Relaxed structures from a DFT study of these cases:
- HfCl4 adsorbed on a full inhibitor layer of butanethiol (bound by BuSH → C4H9S* + ½ H2; 5.7 per nm²) on Ru(0001), with a quarter layer of O in hcp hollows (2×2)
- the reaction HfCl4 → HfCl3* + Cl* at a full inhibitor layer of butanethiol (bound by BuSH → C4H9S* + ½ H2; 5.7 per nm²) on Ru(0001), with a quarter layer of O in hcp hollows (2×2)
- the reaction [C4H9S]* + HfCl4 → Cl* + [C4H9S]HfCl3 at a full inhibitor layer of butanethiol (bound by BuSH → C4H9S* + ½ H2; 5.7 per nm²) on Ru(0001), with a quarter layer of O in hcp hollows (2×2)
- HfCl4 adsorbed on a full inhibitor layer of butanethiol (bound by BuSH → C4H9S* + ½ H2; 5.7 per nm²), less one molecule per cell, on Ru(0001), with a quarter layer of O in hcp hollows (2×2)
- the reaction HfCl4 → HfCl3* + Cl* at a full inhibitor layer of butanethiol (bound by BuSH → C4H9S* + ½ H2; 5.7 per nm²), less one molecule per cell, on Ru(0001), with a quarter layer of O in hcp hollows (2×2)
- the reaction [C4H9S]* + HfCl4 → Cl* + [C4H9S]HfCl3* at a full inhibitor layer of butanethiol (bound by BuSH → C4H9S* + ½ H2; 5.7 per nm²), less one molecule per cell, on Ru(0001), with a quarter layer of O in hcp hollows (2×2)

They can include metastable forms and reference structures, such as a clean host or a free molecule. Learned potentials proposed many of the starting structures, and made any amorphous part.

A slab (C40H90O7Ru112S10), relaxed in r2SCAN+rVV10 with the first 56 atoms held:
259
Lattice="14.2712 0 0 -7.1356 12.3592 0 0 0 27.5" pbc="T T F"
Ru 4.077 0.589 6
Ru 11.213 0.589 6
Ru -0.51 1.471 6
Ru 6.626 1.471 6
Ru 2.039 2.354 6
Ru 9.174 2.354 6
Ru 4.587 3.237 6
Ru 11.723 3.237 6
Ru 0 4.12 6
Ru 7.136 4.12 6
Ru 2.548 5.003 6
Ru 9.684 5.003 6
Ru -2.039 5.885 6
Ru 5.097 5.885 6
Ru 0.51 6.768 6
Ru 7.645 6.768 6
Ru -4.078 7.651 6
Ru 3.058 7.651 6
Ru -1.529 8.534 6
Ru 5.607 8.534 6
Ru 1.019 9.417 6
Ru 8.155 9.417 6
Ru -3.568 10.299 6
Ru 3.568 10.299 6
Ru -1.019 11.182 6
Ru 6.116 11.182 6
Ru -5.606 12.065 6
Ru 1.529 12.065 6
Ru 5.606 0.294 8.126
Ru 12.742 0.294 8.126
Ru 1.019 1.177 8.126
Ru 8.155 1.177 8.126
Ru 3.568 2.06 8.126
Ru 10.703 2.06 8.126
Ru -1.019 2.943 8.126
Ru 6.116 2.943 8.126
Ru 1.529 3.826 8.126
Ru 8.665 3.826 8.126
Ru 4.078 4.708 8.126
Ru 11.213 4.708 8.126
Ru -0.51 5.591 8.126
Ru 6.626 5.591 8.126
Ru 2.039 6.474 8.126
Ru 9.174 6.474 8.126
Ru -2.549 7.357 8.126
Ru 4.587 7.357 8.126
Ru 0 8.239 8.126
Ru 7.136 8.239 8.126
Ru -4.587 9.122 8.126
Ru 2.548 9.122 8.126
Ru -2.039 10.005 8.126
Ru 5.097 10.005 8.126
Ru 0.51 10.888 8.126
Ru 7.645 10.888 8.126
Ru -4.077 11.771 8.126
Ru 3.058 11.771 8.126
Ru 4.078 0.588 10.228
Ru 11.245 0.614 10.236
Ru 9.17 2.35 10.226
Ru 7.132 4.141 10.243
Ru 9.672 5.021 10.222
Ru -2.008 5.905 10.22
Ru 5.101 5.888 10.228
Ru -4.065 7.641 10.226
Ru 3.077 7.654 10.241
Ru -1.495 8.521 10.244
Ru 1.009 9.405 10.24
Ru 3.6 10.283 10.233
Ru -1.003 11.191 10.232
Ru 6.134 11.194 10.234
Ru 1.5 12.087 10.235
Ru -0.525 1.495 10.28
Ru 6.643 1.452 10.256
Ru 2.043 2.358 10.265
Ru 4.562 3.243 10.255
Ru 11.75 3.221 10.257
Ru -0.014 4.111 10.256
Ru 2.564 4.994 10.253
Ru 7.661 6.741 10.255
Ru 0.497 6.802 10.251
Ru 5.588 8.531 10.279
Ru 8.178 9.412 10.259
Ru -3.597 10.308 10.265
Ru -5.571 12.058 10.262
Ru 2.995 11.754 12.239
Ru 5.647 0.233 12.314
Ru 0.982 1.188 12.335
Ru 6.131 2.926 12.305
Ru 8.646 3.905 12.268
Ru 4.021 4.657 12.34
Ru 11.218 4.699 12.271
Ru -0.561 5.684 12.321
Ru 2.001 6.508 12.305
Ru -2.433 7.292 12.306
Ru 7.156 8.229 12.317
Ru 2.562 9.159 12.286
Ru -2.011 9.962 12.282
Ru 7.712 10.864 12.293
Ru 0.479 11 12.324
Ru 12.698 0.307 12.403
Ru 10.744 2.021 12.364
Ru 3.563 2.109 12.383
Ru 1.603 3.857 12.369
Ru 6.692 5.547 12.391
Ru 9.147 6.405 12.38
Ru 4.53 7.442 12.403
Ru -4.617 9.181 12.407
Ru 5.064 9.936 12.388
Ru -4.134 11.709 12.433
Ru 8.02 1.132 12.479
Ru -1.086 2.919 12.773
Ru -0.04 8.216 12.787
O 4.115 0.57 13.51
O 9.16 2.48 13.458
O 5.046 5.867 13.478
O -3.952 7.579 13.473
O 6.239 11.098 13.52
O 0.098 4.301 13.56
O 1.166 9.675 13.602
S 11.033 0.424 14.034
S 3.134 3.551 14.22
S 7.674 6.777 14.17
S 4.245 8.876 14.263
S -0.047 1.479 14.383
S 6.6 1.863 14.356
S 11.598 3.889 14.396
S 1.019 6.785 14.396
S -1.594 9.089 14.387
S -4.444 10.469 14.398
H -1.547 11.308 15.208
H 7.515 3.881 15.337
H -2.326 6.086 15.326
H 0.076 10.613 15.322
H 7.553 10.871 15.302
H 3.787 5.532 15.365
H 6.38 8.928 15.396
H 5.049 4.303 15.451
H -0.883 5.093 15.531
H 9.308 5.656 15.523
C -0.982 10.42 15.507
H 8.606 2.517 15.551
C 7.561 2.824 15.614
H 0.589 3.464 15.643
C 3.98 4.481 15.586
C -1.97 5.091 15.611
H 9.463 7.421 15.618
H 1.615 8.793 15.631
C -5.691 11.019 15.639
C 8.755 6.589 15.669
C 5.373 8.646 15.705
H -5.515 12.095 15.715
C 11.192 0.687 15.829
C 0.673 2.39 15.82
H 2.802 7.497 15.825
C 1.735 7.722 15.807
H 11.244 1.774 15.948
H 1.732 2.125 15.853
H 5.363 7.568 15.894
H 12.165 0.259 16.083
H 9.12 0.568 16.415
H 2.813 11.38 16.403
C 10.072 0.081 16.65
H 5.136 10.493 16.775
H 7.261 5.719 16.948
C 7.925 6.592 16.937
H 7.272 7.463 16.94
H 8.521 9.297 16.933
C 4.881 9.436 16.91
H -1.117 2.131 16.974
C 6.972 2.547 16.987
C 3.478 4.099 16.959
H 2.389 4.189 16.992
H 10.725 4.581 16.989
C -2.455 4.689 16.998
H -0.024 7.391 16.978
H 3.789 9.384 16.969
H -2.246 9.568 17.031
C -1.271 10.064 16.956
C -5.375 10.326 16.959
H 0.024 0.829 17.13
H 6.792 1.473 17.091
C -0.051 1.918 17.068
H 5.989 3.021 17.079
C 1.057 7.251 17.08
H -4.287 10.251 17.073
H 3.714 3.05 17.179
H -2.066 3.697 17.247
H 1.21 6.17 17.199
H -0.534 9.345 17.322
H -2.067 11.972 17.533
H -0.325 11.85 17.654
H 3.846 6.05 17.757
C -1.254 11.303 17.842
H -2.475 6.648 17.896
H 8.14 4.063 17.979
H 5.176 4.94 17.997
C 4.082 5.013 18.021
H -0.954 5.8 18.045
C 10.419 0.247 18.13
H 8.82 2.46 18.072
C 7.877 3.012 18.123
C -2.036 5.663 18.093
H 9.507 5.789 18.145
H 7.251 11.172 18.072
C 8.792 6.612 18.192
H 9.394 7.529 18.196
C 5.474 8.907 18.214
H 6.564 8.952 18.156
H 1.491 9.059 18.152
C -5.934 11.062 18.172
H -5.524 12.078 18.18
H 10.6 1.309 18.338
H 0.323 3.618 18.337
H 5.223 7.843 18.303
C 1.56 7.978 18.322
H 4.235 12.102 18.321
C 0.464 2.53 18.365
H 1.544 2.366 18.452
H 2.625 7.764 18.468
H 2.003 11.02 18.863
H 8.418 0.263 18.96
C 2.217 12.071 19.071
C -1.361 10.975 19.323
C 3.566 4.708 19.42
H 12.942 2.059 19.493
C 7.231 2.823 19.489
H 2.479 4.816 19.462
C -2.408 5.177 19.488
H 7.404 5.587 19.508
C 7.988 6.51 19.482
H -0.277 7.872 19.468
H 8.247 9.371 19.535
C 5.012 9.646 19.461
H 3.922 9.672 19.527
C -5.6 10.375 19.488
H -2.248 10.369 19.527
H 5.369 10.678 19.469
H 6.925 1.784 19.638
C -0.246 1.942 19.579
H 6.333 3.44 19.586
H 10.795 4.959 19.571
H 7.286 7.339 19.586
C 0.778 7.607 19.576
H -4.518 10.279 19.61
H -0.041 0.872 19.666
H 3.804 3.681 19.711
H -1.87 4.258 19.73
H -0.491 10.405 19.66
H 0.827 6.532 19.767
H -1.426 11.876 19.936
H 2.53 12.149 20.114
H 4 5.378 20.165
H 7.91 3.092 20.301
H -2.16 5.918 20.251
H -5.983 10.937 20.343
H 8.642 6.515 20.357
H 5.391 9.163 20.365
H 0.071 2.42 20.508
H 1.166 8.12 20.458

A slab (C36ClH81O7Ru112S9), relaxed in r2SCAN+rVV10 with the first 56 atoms held:
246
Lattice="14.2712 0 0 -7.1356 12.3592 0 0 0 32.5" pbc="T T F"
Ru 4.077 0.589 6
Ru 11.213 0.589 6
Ru -0.51 1.471 6
Ru 6.626 1.471 6
Ru 2.039 2.354 6
Ru 9.174 2.354 6
Ru 4.587 3.237 6
Ru 11.723 3.237 6
Ru 0 4.12 6
Ru 7.136 4.12 6
Ru 2.548 5.003 6
Ru 9.684 5.003 6
Ru -2.039 5.885 6
Ru 5.097 5.885 6
Ru 0.51 6.768 6
Ru 7.645 6.768 6
Ru -4.078 7.651 6
Ru 3.058 7.651 6
Ru -1.529 8.534 6
Ru 5.607 8.534 6
Ru 1.019 9.417 6
Ru 8.155 9.417 6
Ru -3.568 10.299 6
Ru 3.568 10.299 6
Ru -1.019 11.182 6
Ru 6.116 11.182 6
Ru -5.606 12.065 6
Ru 1.529 12.065 6
Ru 5.606 0.294 8.126
Ru 12.742 0.294 8.126
Ru 1.019 1.177 8.126
Ru 8.155 1.177 8.126
Ru 3.568 2.06 8.126
Ru 10.703 2.06 8.126
Ru -1.019 2.943 8.126
Ru 6.116 2.943 8.126
Ru 1.529 3.826 8.126
Ru 8.665 3.826 8.126
Ru 4.078 4.708 8.126
Ru 11.213 4.708 8.126
Ru -0.51 5.591 8.126
Ru 6.626 5.591 8.126
Ru 2.039 6.474 8.126
Ru 9.174 6.474 8.126
Ru -2.549 7.357 8.126
Ru 4.587 7.357 8.126
Ru 0 8.239 8.126
Ru 7.136 8.239 8.126
Ru -4.587 9.122 8.126
Ru 2.548 9.122 8.126
Ru -2.039 10.005 8.126
Ru 5.097 10.005 8.126
Ru 0.51 10.888 8.126
Ru 7.645 10.888 8.126
Ru -4.077 11.771 8.126
Ru 3.058 11.771 8.126
Ru 4.087 0.577 10.215
Ru 9.155 2.345 10.244
Ru 7.161 4.146 10.23
Ru -2.007 5.89 10.242
Ru 5.114 5.875 10.226
Ru -4.085 7.629 10.227
Ru -1.51 8.512 10.235
Ru 1.004 9.413 10.234
Ru 8.16 9.422 10.242
Ru -3.599 10.317 10.222
Ru -0.992 11.222 10.228
Ru 6.122 11.184 10.231
Ru 1.525 12.096 10.248
Ru 11.21 0.607 10.25
Ru -0.518 1.482 10.255
Ru 6.646 1.451 10.251
Ru 2.054 2.352 10.267
Ru 4.564 3.237 10.262
Ru 11.734 3.223 10.259
Ru 0.003 4.136 10.251
Ru 2.574 4.99 10.274
Ru 9.671 5.028 10.252
Ru 7.672 6.747 10.256
Ru 0.488 6.774 10.278
Ru 3.074 7.65 10.259
Ru 5.587 8.537 10.261
Ru 3.586 10.287 10.257
Ru -5.594 12.048 10.255
Ru -2.052 10.028 12.245
Ru 5.666 0.233 12.334
Ru 12.746 0.314 12.319
Ru 1.028 1.131 12.309
Ru 6.15 2.914 12.289
Ru 8.617 3.903 12.321
Ru 11.193 4.757 12.304
Ru 6.706 5.515 12.334
Ru 1.993 6.488 12.335
Ru -2.496 7.351 12.289
Ru 7.167 8.207 12.297
Ru 2.636 9.109 12.337
Ru -4.608 9.237 12.29
Ru 7.765 10.848 12.326
Ru 0.459 10.987 12.313
Ru -4.13 11.678 12.33
Ru 3.027 11.796 12.304
Ru 3.561 2.084 12.386
Ru 10.798 2.066 12.39
Ru -1.076 2.87 12.35
Ru 1.57 3.808 12.354
Ru 4.057 4.644 12.412
Ru 4.578 7.361 12.389
Ru 5.084 9.975 12.39
Ru -0.533 5.714 12.486
Ru -0.127 8.267 12.452
Ru 8.083 1.127 12.739
Ru 9.09 6.41 12.75
O 1.069 9.483 13.449
O 4.076 0.47 13.501
O -0.043 4.063 13.484
O 5.183 5.827 13.538
O -3.983 7.846 13.495
O 6.213 11.176 13.487
O 9.275 2.518 13.554
S 4.063 8.801 14.098
S 12.256 1.853 14.207
S 3.128 3.469 14.157
S 0.79 6.635 14.344
S -1.608 9.083 14.296
S 1.967 11.998 14.341
S 6.561 2.004 14.39
S 10.237 5.107 14.389
S 7.603 7.368 14.415
Cl 1.071 0.787 14.65
H -5.26 9.316 14.887
H 8.412 3.302 15.311
H -3.33 7.228 15.342
H -0.827 11.143 15.289
H -1.545 3.887 15.365
H 6.881 4.164 15.386
H 0.626 4.487 15.488
C 8.426 8.62 15.491
H 6.658 9.827 15.543
C 7.36 3.196 15.569
H -2.168 5.948 15.642
C -3.234 6.189 15.649
H 0.265 9.789 15.637
C -0.784 10.093 15.588
H 10.916 0.395 15.701
C 12.242 2.963 15.683
H 4.868 3.08 15.694
C 1.08 5.45 15.727
C 9.834 0.487 15.803
H 9.567 1.544 15.771
H 2.158 5.32 15.762
H 11.183 3.16 15.864
C 3.822 3.319 15.863
C 3.665 8.713 15.881
H 2.574 8.778 15.943
H 3.698 6.582 16.084
H 3.276 1.285 16.186
H 5.271 7.321 16.178
H 9.101 8.089 16.165
H 3.75 4.314 16.307
C 7.344 9.359 16.259
H 4.113 9.61 16.318
C 4.231 7.445 16.492
H 2.026 2.422 16.611
H -5.781 11.149 16.575
C 3.105 2.252 16.665
H -2.598 10.049 16.743
H -0.277 2.334 16.762
C 12.907 2.339 16.895
H 9.294 6.031 16.884
H 6.761 8.65 16.859
C -1.533 9.821 16.883
H 12.614 1.29 16.985
C 7.165 2.736 17.002
C 10.38 5.916 16.989
C 0.584 6.038 17.036
H -0.511 6.064 17.044
H 2.479 11.091 17.021
H 7.575 1.73 17.133
H 0.91 7.083 17.123
H -1.476 8.749 17.104
H 6.104 11.603 17.147
H 1.11 12.168 17.082
C 2.203 12.15 17.059
H 6.1 2.654 17.225
C 7.91 10.439 17.174
H 10.542 4.873 17.274
H 7.494 4.71 17.782
H 8.892 3.667 17.879
H -3.596 7.866 17.859
H -5.676 9.989 17.903
C 6.784 11.172 17.886
H -1.087 11.682 17.871
C 7.806 3.684 18.008
C 4.143 7.468 18.016
C 3.52 2.188 18.133
H -1.502 4.143 18.073
H 0.835 4.188 18.106
C -3.396 6.82 18.113
C -1.002 10.607 18.075
H 4.596 2.018 18.223
C -1.762 3.082 18.169
C 1.096 5.244 18.233
H 2.192 5.281 18.236
H -2.307 6.736 18.2
H 0.066 10.4 18.199
C 9.897 0.413 18.334
H 10.991 0.362 18.311
H 11.418 3.047 18.268
H 4.558 5.344 18.257
H 3.093 7.454 18.329
H 3.017 0.099 18.382
H 9.64 1.477 18.358
H 5.97 6.381 18.418
H 4.559 8.413 18.384
H 6.205 10.493 18.52
H 7.154 11.983 18.515
H 3.312 3.145 18.625
C 4.903 6.307 18.645
C 2.781 1.061 18.844
H 1.7 1.197 18.769
H -2.812 10.464 19.263
C -1.128 2.501 19.423
H -0.037 2.554 19.381
C 7.445 3.34 19.446
C 10.225 6.473 19.446
H 9.137 6.572 19.384
C -1.743 10.261 19.36
H 12.871 1.45 19.546
H 6.366 3.421 19.608
H -0.529 5.689 19.599
C 0.561 5.763 19.559
H -1.63 9.199 19.596
H 2.499 11.027 19.594
C 2.24 12.089 19.591
H 7.738 2.316 19.691
H 10.445 5.44 19.73
H 4.79 6.289 19.73
H 0.823 6.815 19.702
H 1.152 12.161 19.651
H 3.045 1.005 19.902
H 7.94 4.007 20.155
H -3.696 7.126 20.248
H -1.37 10.835 20.211
H -1.45 3.038 20.317
H 0.963 5.2 20.404
H 9.793 0.179 20.494

A slab (C36Cl4H81HfO7Ru112S9), relaxed in r2SCAN+rVV10 with the first 56 atoms held:
250
Lattice="14.2712 0 0 -7.1356 12.3592 0 0 0 30" pbc="T T F"
Ru 4.077 0.589 6
Ru 11.213 0.589 6
Ru -0.51 1.471 6
Ru 6.626 1.471 6
Ru 2.039 2.354 6
Ru 9.174 2.354 6
Ru 4.587 3.237 6
Ru 11.723 3.237 6
Ru 0 4.12 6
Ru 7.136 4.12 6
Ru 2.548 5.003 6
Ru 9.684 5.003 6
Ru -2.039 5.885 6
Ru 5.097 5.885 6
Ru 0.51 6.768 6
Ru 7.645 6.768 6
Ru -4.078 7.651 6
Ru 3.058 7.651 6
Ru -1.529 8.534 6
Ru 5.607 8.534 6
Ru 1.019 9.417 6
Ru 8.155 9.417 6
Ru -3.568 10.299 6
Ru 3.568 10.299 6
Ru -1.019 11.182 6
Ru 6.116 11.182 6
Ru -5.606 12.065 6
Ru 1.529 12.065 6
Ru 5.606 0.294 8.126
Ru 12.742 0.294 8.126
Ru 1.019 1.177 8.126
Ru 8.155 1.177 8.126
Ru 3.568 2.06 8.126
Ru 10.703 2.06 8.126
Ru -1.019 2.943 8.126
Ru 6.116 2.943 8.126
Ru 1.529 3.826 8.126
Ru 8.665 3.826 8.126
Ru 4.078 4.708 8.126
Ru 11.213 4.708 8.126
Ru -0.51 5.591 8.126
Ru 6.626 5.591 8.126
Ru 2.039 6.474 8.126
Ru 9.174 6.474 8.126
Ru -2.549 7.357 8.126
Ru 4.587 7.357 8.126
Ru 0 8.239 8.126
Ru 7.136 8.239 8.126
Ru -4.587 9.122 8.126
Ru 2.548 9.122 8.126
Ru -2.039 10.005 8.126
Ru 5.097 10.005 8.126
Ru 0.51 10.888 8.126
Ru 7.645 10.888 8.126
Ru -4.077 11.771 8.126
Ru 3.058 11.771 8.126
Ru 4.089 0.585 10.24
Ru 11.217 0.608 10.231
Ru 6.65 1.448 10.248
Ru 9.167 2.333 10.232
Ru 11.74 3.22 10.23
Ru -0.014 4.124 10.238
Ru 7.146 4.144 10.234
Ru -2.02 5.914 10.233
Ru 5.112 5.875 10.219
Ru -4.089 7.639 10.234
Ru 3.082 7.649 10.246
Ru -1.497 8.52 10.236
Ru 1.013 9.4 10.238
Ru -3.591 10.318 10.236
Ru 3.587 10.288 10.237
Ru -0.994 11.206 10.223
Ru 6.113 11.189 10.232
Ru -0.527 1.495 10.266
Ru 2.046 2.358 10.275
Ru 4.567 3.246 10.264
Ru 2.569 4.992 10.271
Ru 9.667 5.04 10.254
Ru 7.659 6.747 10.263
Ru 0.498 6.798 10.253
Ru 5.575 8.538 10.281
Ru 8.135 9.43 10.263
Ru -5.594 12.041 10.283
Ru 1.513 12.1 10.254
Ru 5.7 0.213 12.332
Ru 12.681 0.329 12.329
Ru 0.99 1.187 12.329
Ru 10.792 2.052 12.307
Ru 6.162 2.903 12.295
Ru 8.637 3.863 12.291
Ru 11.221 4.702 12.279
Ru 6.733 5.545 12.339
Ru -0.595 5.705 12.321
Ru 1.999 6.516 12.317
Ru -2.484 7.322 12.308
Ru 7.154 8.189 12.286
Ru 2.591 9.134 12.285
Ru -4.6 9.167 12.303
Ru -2.015 9.978 12.261
Ru 0.469 10.949 12.322
Ru 3.025 11.788 12.289
Ru 3.573 2.085 12.375
Ru -1.093 2.848 12.433
Ru 1.594 3.841 12.369
Ru 4.056 4.652 12.385
Ru 4.573 7.402 12.419
Ru 5.025 9.933 12.399
Ru 7.716 10.87 12.413
Ru -4.119 11.68 12.384
Ru 9.136 6.351 12.527
Ru 8.099 1.072 12.786
Ru -0.083 8.193 12.766
O -0.075 4.213 13.427
O 4.134 0.524 13.486
O 9.329 2.486 13.532
O 5.198 5.834 13.532
O -4.058 7.724 13.482
O 6.066 11.179 13.501
O 1.169 9.576 13.566
S 3.032 3.549 14.192
S -0.314 1.52 14.28
S 10.165 5.052 14.329
S 4.544 8.726 14.339
S -5.126 10.696 14.291
S 6.53 2.015 14.401
S 0.949 6.738 14.372
S -1.634 9.169 14.396
S 2.177 12.09 14.433
H 6.933 8.196 14.589
H -1.072 11.421 15.026
H 11.346 0.843 15.104
H -2.459 6.683 15.118
H 2.013 0.571 15.201
H 8.303 3.485 15.179
C 6.142 8.626 15.236
H 0.12 3.647 15.366
H 6.418 9.666 15.436
C 10.348 0.776 15.544
H 4.375 5.076 15.461
H 1.656 8.773 15.495
H 0.19 10.31 15.539
C -0.89 10.45 15.497
H 9.921 1.779 15.554
C 7.347 3.162 15.585
H 6.692 4.04 15.627
C -3.214 6.05 15.586
C -4.828 11.964 15.609
C 0.079 2.616 15.72
C 3.509 4.466 15.729
C 1.638 7.718 15.767
H 9.754 7.707 15.819
H -3.744 11.974 15.752
H 2.659 5.12 15.936
H 2.673 7.39 15.888
H 1.076 2.315 16.049
H -2.701 5.28 16.174
H 6.127 6.746 16.275
H 12.324 2.663 16.425
C 10.091 6.865 16.43
H 3.592 10.462 16.408
H 4.479 2.729 16.549
C 6.016 7.81 16.513
H 5.062 11.392 16.601
H 9.207 6.256 16.661
H -6.654 11.561 16.659
H 7.96 1.52 16.822
C -0.951 2.42 16.816
H -0.249 7.614 16.789
H -2.617 10.302 16.791
C 10.402 0.163 16.936
C 7.521 2.514 16.947
C 3.781 3.51 16.873
H 5.008 7.933 16.933
C -1.526 10.387 16.876
C -5.577 11.577 16.867
C 0.812 7.442 17.01
C 4.065 11.229 17.032
H 13.287 1.364 17.114
H 8.035 8.275 17.072
H -5.301 10.553 17.149
H 5.512 0.142 17.242
H 2.854 3 17.156
H 0.895 6.382 17.282
H 2.249 12.341 17.305
H 6.548 2.356 17.424
H 9.406 3.442 17.403
H -1.193 9.487 17.4
H -2.592 7.834 17.501
C 7.052 8.239 17.545
H 10.841 0.91 17.611
C -3.553 7.366 17.731
C -1.172 11.617 17.707
H -0.088 11.781 17.664
H 1.501 1.162 17.789
H -0.722 4.344 17.751
H 5.341 4.632 17.842
C 8.411 3.353 17.858
H 8.015 4.374 17.903
H 6.832 9.263 17.868
H 1.118 9.365 17.924
C 1.842 0.153 18.038
C -0.663 3.287 18.039
C 4.344 4.247 18.086
H -4.182 8.163 18.147
H 2.924 0.227 18.192
C 1.246 8.307 18.187
H 3.723 5.126 18.299
H 0.368 3.122 18.374
H -2.702 5.486 18.415
H 2.32 8.169 18.362
H 7.364 6.293 18.458
H 4.706 9.788 18.542
C 4.179 10.743 18.471
C 7.096 7.312 18.746
C -3.363 6.275 18.777
H 11.607 3.135 18.863
H 3.19 10.606 18.916
H 9.953 5.811 19.036
H 4.998 2.455 19.12
H 4.719 11.466 19.091
H 8.928 1.768 19.245
C -1.628 2.995 19.181
H 6.101 7.251 19.208
H -2.685 11.279 19.229
C -1.613 11.487 19.158
H 7.212 11.971 19.172
C 8.521 2.783 19.265
C 4.412 3.356 19.32
H -0.606 8.136 19.304
C -5.977 12.042 19.315
H 12.746 1.96 19.519
H 7.818 7.647 19.493
C 0.467 7.983 19.454
H 3.412 3.035 19.623
H -5.623 11.049 19.606
H 5.725 0.039 19.725
H 7.539 2.738 19.745
H -2.923 6.671 19.695
H 0.61 6.938 19.742
H -1.088 10.664 19.651
H 9.171 3.391 19.897
H -1.453 3.648 20.038
H 1.343 0.362 20.149
H 4.871 3.873 20.165
H 0.781 8.606 20.294
Cl 3.695 7.005 20.743
Cl 6.465 9.512 21.496
Cl 7.109 5.716 21.845
Hf 5.583 7.441 21.998
Cl 4.906 7.526 24.191
